Calculated properties

r2SCAN+rVV10 predicts that HfCl4 adsorbed on a full inhibitor layer of butyltrihydroxysilane (bound by Si(nBu)(OH)3 → SiC4H11O3* + ½ H2; 5.4 per nm²) on W(110) (clean surface) (1.48 nm² cell) has a shortest distance from the molecule's Hf to an inhibitor's H of 2.74 Å, a z(Hf, precursor) − z(top heavy atom, undisturbed layer) of 2.1 Å and a net Bader charge of the adsorbed molecule of -0.07 e. r2SCAN+rVV10 gives tetrakis(dimethylamido)hafnium adsorbed on a full inhibitor layer of aniline (bound by aniline → C6H6N* + ½ H2; 4.3 per nm²), less one molecule per cell, on bare NiAl(110) slab (0.92 nm² cell) (remark: crowded by its periodic images) a shortest distance from the molecule's Hf to an inhibitor's H of 3.15 Å, a z(Hf, precursor) − z(top heavy atom, undisturbed layer) of 2.4 Å and a net Bader charge of the adsorbed molecule of 0.01 e. r2SCAN+rVV10 gives tetrakis(dimethylamido)hafnium adsorbed on a full inhibitor layer of butylamine (bound by BuNH2 + OH* → C4H10N* + H2O; 4.2 per nm²), less one molecule per cell, on amorphous HfO2 with 6.7 OH/nm² (1.19 nm² cell) (remark: one patch of a glass that a learned potential made; the adsorbed precursor has a lower state, perhaps behind a barrier) a shortest distance from the molecule's Hf to an inhibitor's H of 3.10 Å, a z(Hf, precursor) − z(top heavy atom, undisturbed layer) of 1.0 Å and a net Bader charge of the adsorbed molecule of 0.02 e. r2SCAN+rVV10 gives HfCl4 adsorbed on a full inhibitor layer of butanal (bound by butanal → C4H7O* + ½ H2; 6.1 per nm²) on Co(0001) (clean surface) (1.47 nm² cell) a shortest distance from the molecule's Hf to an inhibitor's H of 2.77 Å, a z(Hf, precursor) − z(top heavy atom, undisturbed layer) of 3.3 Å and a net Bader charge of the adsorbed molecule of 0.00 e.